First-principles data

Calculations on the etch step *PH + HF(g) → F (on 1 Ga) + *PH-H (HF splitting its H-F bond; once the site has reacted with 1 HF) on GaP (110) surface, no adsorbates (1.25 nm² slab cell) with r2SCAN+rVV10 yield a Bader charge of the reacting Ga atom at the transition state of 1.07 e, a Bader charge of the reacting P atom at the transition state of -0.06 e, a Bader charge of the reacting F atom at the transition state of -0.73 e and a Bader charge of the reacting H atom at the transition state of 0.48 e.